## reaction Al(C2H5)2(EtCp)* → Al(C2H5)(EtCp)* + C2H5* on Al/Ni-terminated NiAl(110)
harmonic transition-state theory on RPBE//rev-vdW-DF2 results
remark: a bond is so stretched that an adsorbate may be little more than its pieces; the path may not begin at the reactant's pose; the reactant is unbound in this method, so this means little
lg(k_fwd/s⁻¹) at 200 °C: 10.4
lg(k_fwd/s⁻¹) at 300 °C: 10.7
lg(k_fwd/s⁻¹) at 400 °C: 11.0

## reaction cyclo[CH(Si)CHCHCHCH]* → (Cp)* + Si* on Si-terminated TiSi(210) (axes b < c < a)
harmonic transition-state theory on rev-vdW-DF2 results
remark: this method missed its lab check on barriers; the saddle has no imaginary mode on a rigid slab; the saddle is mainly another motion than the bond's breaking
lg(k_fwd/s⁻¹) at 200 °C: 7.6
lg(k_fwd/s⁻¹) at 300 °C: 8.5
lg(k_fwd/s⁻¹) at 400 °C: 9.2
300 °C reverse rate constant per site at unit coverages, log10(k/s⁻¹): 2.9